Simulation summary

At the one-shot HSE06 on r2SCAN+rVV10 orbitals and geometries level, a vacuum-separated HfO2 (-111) slab containing 6 cation layers and constructed from the monoclinic structure (space group P21/c) (adsorbate-free, 1 Mg substituted for Hf and 1 O removed per 44 Å² cell, Mg one cation layer below the outermost) (remark: the same calculation in r2SCAN+rVV10 missed its lab check) shows a segregation energy from the film's middle (negative if favorable) of -0.269 eV per Mg.